1. e + SiF$_2$(NCO) → F + SiF(NCO)+ + 2e (dissociative ionization, gas phase): CCSD(T)//ωB97X-D3(BJ) (remark: not checked against measurements) thermodynamic energy threshold E$_{thr}$ at 0 K 14.48 eV
2. reaction HNO(g) + e⁻ → NO⁻(g) + H(g): r2SCAN-D4//ωB97X-D3(BJ) (remark: not checked against measurements) thermodynamic energy threshold E$_{thr}$ at 0 K 1.59 eV
3. gas-phase dissociative electron attachment e⁻ + Se(SiMe3)Cl → Se(SiMe3) + Cl⁻: ωB97M-V//ωB97X-D3(BJ) (remark: not checked against measurements) thermodynamic energy threshold E$_{thr}$ at 0 K -0.96 eV
4. capture of a free electron by vapor-phase WCl$_3$(NH$_2$) with dissociation to WCl$_3$⁻ + NH$_2$: B2GP-PLYP-D3(BJ)//ωB97X-D3(BJ) (remark: not checked against measurements) thermodynamic energy threshold E$_{thr}$ at 0 K 1.93 eV
5. gas-phase dissociative ionization e⁻ + AuMe(PH3) → AuMe⁺ + PH3 + 2 e⁻: CCSD(T)//ωB97X-D3(BJ) (remark: not checked against measurements) thermodynamic energy threshold E$_{thr}$ at 0 K 10.89 eV
6. the gas-phase dissociative electron attachment e⁻ + CaF → Ca + F⁻: B2GP-PLYP-D3(BJ)//ωB97X-D3(BJ) (remark: not checked against measurements) thermodynamic energy threshold E$_{thr}$ at 0 K 2.05 eV
7. e + CoH(CO)$_4$ → H + Co(CO)$_4$+ + 2e (dissociative ionization, gas phase): PBE0-D3(BJ)//ωB97X-D3(BJ) (remark: not checked against measurements; the double hybrid and the other functionals disagree; a ground state's spin is unsure) thermodynamic energy threshold E$_{thr}$ at 0 K 9.85 eV
8. gas-phase dissociative ionization e⁻ + BMeCl2 → BMeCl⁺ + Cl + 2 e⁻: B2GP-PLYP-D3(BJ)//ωB97X-D3(BJ) (remark: not checked against measurements) thermodynamic energy threshold E$_{thr}$ at 0 K 11.78 eV
9. e + AlFCl → Cl + AlF+ + 2e (dissociative ionization, gas phase): ωB97M-V//ωB97X-D3(BJ) (remark: not checked against measurements) thermodynamic energy threshold E$_{thr}$ at 0 K 12.47 eV
10. gas-phase dissociative ionization e⁻ + Al(NEtMe2) → Al + NEtMe2⁺ + 2 e⁻: PBE0-D3(BJ)//ωB97X-D3(BJ) (remark: not checked against measurements) thermodynamic energy threshold E$_{thr}$ at 0 K 8.17 eV
11. dissociative (e,2e) reaction of gas-phase CFClBrI leading to neutral CFClI and the Br⁺ ion: PBE0-D3(BJ)//ωB97X-D3(BJ) thermodynamic energy threshold E$_{thr}$ at 0 K 14.15 eV
12. gas-phase dissociative ionization e⁻ + SiH(vinyl) → SiH + C2H3⁺ + 2 e⁻: PBE0-D3(BJ)//ωB97X-D3(BJ) (remark: not checked against measurements) thermodynamic energy threshold E$_{thr}$ at 0 K 12.22 eV
13. gas-phase dissociative electron attachment e⁻ + SiH(OMe) → SiH⁻ + OCH3: B2GP-PLYP-D3(BJ)//ωB97X-D3(BJ) (remark: not checked against measurements) thermodynamic energy threshold E$_{thr}$ at 0 K 3.49 eV
14. dissociative (e,2e) reaction of gas-phase CoH(CO)$_2$ leading to neutral Co(CO)$_2$ and the H⁺ ion: CCSD(T)//ωB97X-D3(BJ) (remark: not checked against measurements) thermodynamic energy threshold E$_{thr}$ at 0 K 15.59 eV
15. the gas-phase ion-pair formation e⁻ + PO(OH) → P(OH)⁺ + O⁻ + e⁻: ωB97M-V//ωB97X-D3(BJ) (remark: not checked against measurements) thermodynamic energy threshold E$_{thr}$ at 0 K 14.02 eV
16. dissociative (e,2e) reaction of gas-phase GaClBr leading to neutral GaCl and the Br⁺ ion: ωB97M-V//ωB97X-D3(BJ) (remark: not checked against measurements) thermodynamic energy threshold E$_{thr}$ at 0 K 13.07 eV